[GGA-PBE] tetragonal AgZr2 (No. 139), neutral Zr monovacancy, 27-atom cell, Ag-rich: E_f = 2.3 eV
[GGA-PBEsol] monoclinic HfN6Zr5 (No. 10), neutral N monovacancy (site 2 of 4), 24-atom cell, from the pure elements: E_f = 3.4 eV
[GGA-PBEsol] orthorhombic ordered Ta0.5Nb0.5Al3 (No. 65), neutral antisite Nb on the Ta sublattice, 32-atom cell, from the pure elements: E_f = -0.4 eV
[LDA] trigonal ordered MoS1.25Se0.75 (No. 156), neutral antisite Mo on the Se sublattice (site 3 of 3), 36-atom cell, from the pure elements (remark: doubtful: it includes the strain energy of another functional's geometry): E_f = 5.0 eV
[MACE-MPA-0 (machine-learned potential)] monoclinic O6Pb2TiZr (No. 6), neutral O monovacancy (next to 2 Zr), 30-atom cell, from the pure elements (remark: doubtful: it relaxed to a cell whose proportions differ from the given one's by over 8%): E_f = 5.3 eV
[optB88-vdW] monoclinic PdSSe (No. 14), neutral antisite Se on the Pd sublattice (site 1 of 2), 24-atom cell, from the pure elements (remark: doubtful: it includes the strain energy of another functional's geometry): E_f = 1.4 eV
[PBE+D3(BJ)] Sn2SSe2Te (P3m1), neutral S vacancy, 24-atom cell, from the pure elements: E_f = 0.9 eV
[PBE+D3(BJ)] trigonal Cu2GaInO4 (No. 164), neutral In monovacancy, 32-atom cell, from the pure elements (remark: doubtful: it includes the strain energy of another functional's geometry): E_f = 5.9 eV